crystal; symmetry; system; method; remark; result
platinum (Pt); No. 225; Be substituting for Pt at the (111) coherent twin boundary; r²SCAN; not checked against measurements; "segregation energy at the site closest to the fault plane (negative = bound) 0.051 eV; segregation energy at the lowest-energy site near the fault (negative = bound) -0.025 eV"
NH_ads → H_ads + N_ads on RuAl(110), Al/Ru-terminated; -; -; r2SCAN+rVV10//rev-vdW-DF2; "not checked against measurements; the slab's lower magnetic state isn't used"; ΔE_rxn (species adsorbed separately) -0.24 eV
clean copper (100) surface; -; ordered monolayer of the alcohol C18H38O (R-OH → RO* + ½ H2, R = octadecyl), grafting density 4.51 molecules/nm², 2 per simulation cell; BEEF-vdW on rev-vdW-DF2 geometries; not checked against measurements; "energy of reaction per attached molecule starting from the unfunctionalised substrate and the gas (negative if downhill) -1.36 eV; bare-substrate work function 4.73 eV"
SiO2 on the basal planes of 4H-SiC; -; "O atom (bonded to 2 Si at 1.61 to 1.63 Å with an angle of 137°; 4.7 Å from the defect's centre; 5.3 Å into the amorphous SiO2 from the interface at the C face (000-1) of 4H-SiC) at an O vacancy (charge 0; 2.5 Å into the amorphous SiO2 from the interface at the C face (000-1) of 4H-SiC) in a stack"; HSE06 ΔSCF; "atoms' shifts narrowly missed their lab check; one small model of the interface"; ΔBE (O 1s, same atom, with defect minus without) -0.04 eV
amorphous In-Ga-Zn-O (In:Ga:Zn = 2:2:1); -; O atom (neighbours Zn at 1.91 Å (which has 4 O), Zn at 1.95 Å (5 O), In at 2.05 Å (5 O)), 1 eV broadening applied, energies calibrated with the experimental ZnO peak, for defect-free quenched realization 5 after reorganising to a lower-energy structure; r2SCAN with half a core hole; "such values missed their lab check; a learned potential made the glass"; "oxygen K-edge XAS onset (0.25 Mb cross-section threshold) 530.78 eV; centre of gravity of the oxygen K-edge X-ray absorption spectrum over 528–548 eV 538.55 eV; 1st peak energy in O K-XANES (of 5 peaks) 532.2 eV; O K-edge NEXAFS peak energy (2nd peak out of 5) 534.5 eV; O K-edge absorption peak energy (3rd of 5 peaks) 536.3 eV; 4th peak energy in O K-XANES (of 5 peaks) 541.3 eV"
clean gold (111) surface; -; ordered monolayer of the amine C10H6F17N (R-NH2 → RNH2*, R = 1H,1H,2H,2H-perfluorodecyl), grafting density 2.29 molecules/nm², 1 per simulation cell; optB88-vdW on rev-vdW-DF2 geometries; "this kind of calculation missed its lab check; such changes were mostly too negative; noisy by about 0.05 eV; without the herringbone reconstruction"; work-function modification Δϕ due to the coating -0.94 eV
an O vacancy with added S near the interface of amorphous Al2O3 on amorphous InGaZn4O7; -; 0.2 Å into the amorphous Al2O3 from interface 1; HISS; "one site in one model; a nearby site is lower; a lower state of another sort isn't counted; a lower structure may be missing; the passivant doesn't stay bonded at the defect; includes a wider rearrangement of the stack; not checked against measurements"; "binding energy with respect to atomic S (positive = exothermic binding) at E_F = E_V of amorphous InGaZn4O7 10.11 eV; S binding energy with E_F at midgap of a-InGaZn4O7 (free-atom reference, positive = bound) 3.32 eV"
V_N near the Al2SiO5/GaN(0001) interface; -; interface 1: Ga-polar GaN(0001) against Al2SiO5, site 1.5 Å into GaN with 4 Ga neighbours; r²SCAN; "one site in one model; the defect moves or rebonds away from this site; the same calculation in HSE06 missed its lab check"; effective correlation energy U (negative for negative-U behavior), charge state 0 -0.56 eV
initially bare a-HfO2 with 7.5 HCl adsorbed per nm²; -; A = 1.20 nm² per surface cell; r2SCAN+rVV10; "a rebuilt layer, which a real surface needn't reach; from a provisional projection; one patch of a glass that a learned potential made"; "bond-averaged Cl-Hf ICOHP for added Cl atoms with Hf coordination number 1 -5.14 eV; ICOBI_avg (Cl–Hf) for added Cl with 1 Cl–Hf bonds 0.87"
wurtzite aluminum nitride; -; pair made of the N vacancy and the Al vacancy, total spin moment of 1 μB in the +3 charge state and 0 μB in the +2 charge state, with a metastable structure in the +2 charge state; r2SCAN + one-dimensional multiphonon theory with HSE06 coupling; "the spin is unsure; may be a broken-symmetry spin state; one charge would lose its carrier to a band; the repulsion is overstated; such values missed their lab check badly, and real capture can be far faster"; direct MPE hole capture cross section at 300 K (initial charge +2) 6.2e-24 cm²
amorphous In-Ga-Zn-O (In:Ga:Zn = 5:1:6); -; "Zn atom (neighbours O at 1.94, 1.99 and 2.14 Å; H at 1.58 Å; nearest metal Zn at 2.77 Å; 1.58 Å from the defect) at an O vacancy with one H 3.7 Å away (charge -1; as H on metal; the missing O was bonded to 2 In and 2 Zn; the metals nearest to the vacant site are Zn at 1.8 Å, In at 2.0 Å, Zn at 2.3 Å, In at 2.7 Å and In at 3.4 Å)"; r²SCAN; "such values missed their lab check; a learned potential made the glass; it may ionize in a larger cell; metals trap two of the electrons, and in HSE06 such forms are almost never as stable as charge +1"; "nuclear quadrupole coupling constant C_Q of ⁶⁷Zn 24.1 MHz; η (EFG) 0.65"
zinc telluride (ZnTe); No. 216; Cd substituting for Zn at the Te core of a 30° Shockley partial, dislocation with b = 1/6⟨112⟩ and u = ⟨110⟩ on the (111) slip plane, lowest-energy core found, one defect per 17.3 Å of dislocation; r²SCAN; this method missed its lab check in Si; "E_b to the dislocation (E_b > 0 attractive), E_F − E_VBM = 0.44 eV 0.19 eV; E_b to the dislocation (E_b > 0 attractive), E_F − E_VBM = 1.64 eV 0.19 eV"
amorphous Ga2O3; -; O atom (neighbours Ga at 1.84 Å (which has 4 O), Ga at 1.94 Å (6 O), Ga at 2.02 Å (6 O), Ga at 2.22 Å (5 O)), defect-free, quenched sample 8; LAK ΔSCF on r2SCAN geometries; "not checked against measurements; a learned potential made the glass"; core-electron binding energy shift ΔCEBE of O 1s from the O mean in the defect-free film -0.15 eV
reaction AlH(CH3)2* → Al(CH3)2* + H* on Al-terminated γ-TiAl(110) precovered with 17.5 F per nm²; -; lateral cell area: 1.37 nm²; optB88-vdW//rev-vdW-DF2; "this method puts whole depositions too far uphill; the surface itself rearranges; an adsorbed state may be short-lived; it may split as it lands; the layer has a lower arrangement that the search missed; the search may have missed a lower arrangement of the layer; may include a further rebuilding of the surface"; ΔE_rxn (species adsorbed separately) -0.76 eV
amorphous In-Ga-Zn-O (In:Ga:Zn = 2:1:2); -; "O atom (bonded to 2 In and 1 Zn; 2.68 Å from the defect) at interstitial H (charge -1; as a hydroxyl; nearest metals Ga at 2.3 Å, Zn at 2.4 Å, In at 2.9 Å, Zn at 3.1 Å and In at 3.3 Å)"; HSE06 on r2SCAN geometries; "such values missed their lab check; a learned potential made the glass; the structure isn't a minimum in HSE06; metals trap two of the electrons, and in HSE06 such forms are almost never as stable as charge +1; includes a lasting rearrangement of the glass"; ¹⁷O quadrupole coupling constant (C_Q) 3.70 MHz
zircon-type hafnium silicate; -; Se-for-O substitution; r²SCAN; -; "d_min(Se–Si), q = +1 2.14 Å; off-center displacement of Se (charge state +1) 0.45 Å; d_min(Se–Si), q = 0 2.08 Å; off-center displacement of Se (charge state 0) 0.43 Å; d_min(Se–Si), q = -2 2.40 Å; off-center displacement of Se (charge state -2) 0.31 Å"
underdense amorphous InGaZnO4 of density 4.75 g/cm³; -; "In atom (bonded to 4 O; to 5 O without the defect; 2.48 Å from the defect) at an O vacancy (charge +2; the missing O was bonded to 1 In and 3 Zn; nearest metals Zn at 2.0 Å, Zn at 2.5 Å, In at 2.5 Å, Zn at 2.9 Å and Zn at 3.2 Å)"; HSE06 on r2SCAN geometries; "such values missed their lab check, which had only other elements; a learned potential made the glass"; ¹¹⁵In quadrupolar coupling constant C_Q 258 MHz
monoclinic zirconium dioxide; No. 14; Ni-for-Zr substitution, M_tot = 2 μ_B at q = 0, M_tot = 1 μ_B at q = -1; HSE06; the same atoms are lower as another defect; "(−1/0) defect level above the top of the valence band 1.05 eV; (−1/0) defect level below the bottom of the conduction band 4.24 eV"
Si(100)-(2×1), with one H on each dimer atom; -; etch step (*Si)2(*SiH)Si• + CCl4(g) → (*Si)2(*SiH)SiCl + CCl3(g) (the dangling bond taking Cl from CCl4), 1.18 nm² cell; RPBE//r2SCAN+rVV10; not checked against measurements; "ΔE_ads prior to reaction (< 0 when bound) 0.26 eV; net energy change from isolated reactants to isolated products -1.29 eV; energy of the adsorbed products relative to the separated reactants -1.18 eV; desorption energy of the gas-phase product -0.12 eV"
α-cristobalite SiO2(101) with 4.9 single silanols per nm²; -; "C atom (in C8H24GeO2SbSi2; bonded to 3 H and Si; one of 6 alike) of the adsorbed product of the step O-Ge(OMe)3* + Sb(SiMe3)3 → O-Ge(OMe)2(Sb(SiMe3)2)* + SiMe3(OMe) (earlier: Ge(OMe)4 binds at O-H and loses OMe as MeOH), coverage 0.61 per nm²"; HSE06 ΔSCF on r2SCAN+rVV10 geometries; "not checked against measurements; the product may have lower forms; less sure, as electrons probably drifted into a level that the hole pulls down"; core-level C 1s binding-energy shift (relative to C bonded to 3 H and Si in gaseous Sb(SiMe3)3) 0.17 eV
sapphire (aluminum oxide); -; pair made of interstitial Cu and a C-for-O substitution, charge 0, spin 1/2, about C1 symmetry, nucleus: O with 4 Al at 1.88 to 2.14 Å and 1 Cu at 2.10 Å, 2.1 Å from the atom with the most spin; r2SCAN on HSE06 geometries; -; "¹⁷O quadrupolar coupling constant C_Q 2.51 MHz; atomic spin population (Voronoi partitioning) 0.030 electrons"
initially adsorbate-free Al(111) slab with F added at an areal density of 10.9 nm⁻²; -; recoil ejection of AlF from the surface, COM kick to AlF along the outward normal, 4 Al-F bonds to slab, group's Al at depth 1.55 Å from topmost atom, A_cell = 0.83 nm², T = 0 K; r²SCAN; -; "mean Al–F anchoring bond length, pre-kick 1.81 Å; Al-F bond length within the group before the kick 1.64 Å; net Bader charge on the group before the kick 1.71 e; initial Bader charge of the Al recoil atom 2.54 e; average Bader charge on the bonded F neighbours prior to recoil -0.90 e"
3C-silicon carbide; -; Mo-for-Si substitution, 3C polytype, charge 0, spin 1, about Td symmetry, nucleus: Mo with 4 C at 2.03 Å, part of the defect and with the most spin; r2SCAN on HSE06 geometries; not checked against measurements; quadrupole coupling constant e²qQ/h of ⁹⁵Mo 0.00 MHz
molybdenum mononitride (MoN); No. 62; Fe impurity, Δμ_i ≤ 0 and vacancy E_f ≥ 0 as the only bounds on the rich limits, no limits from other compounds; PBEsol on r2SCAN geometries; "the same calculation in r2SCAN missed its lab check; the perfect host can distort, which makes this less sure; this route is in doubt"; "equilibrium activation energy for diffusion by the Mo vacancy mechanism, relative to its most stable site (Mo-rich limit) 3.51 eV; equilibrium activation energy for diffusion by the Mo vacancy mechanism, relative to its most stable site (N-rich limit) 2.44 eV"
reaction Rh(EtCp)(cod)* + O* → Rh(cyclo[C(CHCH3)CHCHCHCH])(cod)* + OH* on Rh(211); -; cod: 1,5-cyclooctadiene; harmonic transition-state theory on optB88-vdW//rev-vdW-DF2; "the same calculation in rev-vdW-DF2 missed its lab check on barriers; a bond is so stretched that an adsorbate may be little more than its pieces; an adsorbate's ring lies on the surface, and has nearly left its metal; the barrier may be far too high, as the path may not begin at the reactant's lowest pose"; log₁₀(k_−1/s⁻¹), reverse step, per site with θ = 1 for each reacting adsorbate, T = 300 °C -10.2
wz-Zn0.67Mg0.33O with Ga and compensating vacancies on 8.33% and 4.17% of the cation lattice sites, respectively; -; zero stress, one Zn26Mg16Ga4O48 special quasirandom structure (SQS); HSE06; the same calculation in r2SCAN+rVV10 missed its lab check; "ε_∞ perpendicular to c 3.27; out-of-plane optical dielectric constant (parallel to c) 3.32"
aqueous cleavage of the Si-C bond of SiF3-CH2SiH3 (a cluster model of SiC or SiCO) by water (helped by ethylenediamine); -; 3 additional explicit water molecules, 1 M etchant, associative mechanism; PBE0-D3(BJ)/SMD//B3LYP-D4; this method missed its lab check; "free energy of activation ΔG_act (25 °C, max. rise from reactants or any prior minimum) 133.4 kJ/mol; log10 of the pseudo-first-order Eyring rate constant per bond in s⁻¹ at 25 °C and 1 mol/L etchant -10.6"
Al_Ga substitutional defect near the Al2O3/GaN(0001) interface; -; 6.1 Å into the GaN from interface 1, the Ga face, (0001), of GaN against Al2O3, at a site bonded to 4 N, Fermi level at the VBM of GaN, against fcc Al and α-Ga; HISS; "one site in one model; a hybrid's energy for a metal is a doubtful reference; not checked against measurements"; ΔE_f, charge state 0 -1.95 eV
clean rutile TiO2(110); -; ordered monolayer of the sulfonic acid C4H10O3S (R-SO3H → RSO3* + H*, R = butyl, H* on a surface anion); r2SCAN+rVV10 on rev-vdW-DF2 geometries; "not checked against measurements; sensitive to the slab's thickness; a small difference, which magnifies errors"; differential reaction energy per molecule from 2.61 to 3.49 molecules/nm² (negative = favorable) -1.1 eV
threefold-coordinated Si atom with one dangling bond and three N neighbours, near the interface between Si3N4 and the polar faces of GaN; -; 1.0 Å into the amorphous Si3N4 from interface 2, the N face, (000-1), of GaN against Si3N4, total charge 0, reaction: Si• + HF → Si-F + H; r²SCAN; "one path at one site in one model; the released atom ends up bonded, not free; the top is that of the reactants' approach, before the bond breaks; not checked against measurements"; transition-state energy relative to the isolated neutral dangling bond and gas-phase HF -0.04 eV
amorphous In-Ga-Zn-O (In:Ga:Zn = 1:4:1); -; "Ga atom (with a share of the trapped electrons; neighbours O at 1.91, 1.93 and 1.97 Å; nearest metal Zn at 2.56 Å; 3.16 Å from the defect) at interstitial H (charge -1; as a hydroxyl; nearest metals Ga at 2.4 Å, Ga at 2.6 Å, Zn at 2.7 Å, Ga at 2.8 Å and In at 3.0 Å)"; r²SCAN; "such values missed their lab check; a learned potential made the glass; it may ionize in a larger cell; metals trap two of the electrons, and in HSE06 such forms are almost never as stable as charge +1"; "⁷¹Ga quadrupole coupling C_Q (eQV_zz/h) -16.0 MHz; η (EFG) 0.37"
YAl3N4; No. 8; Cd-for-Y substitution, atomically ordered alloy; HSE06; "the host's gap may be too narrow; not checked against measurements"; "(−1/0) defect level above the top of the valence band 0.98 eV; (−1/0) defect level below the bottom of the conduction band 2.75 eV"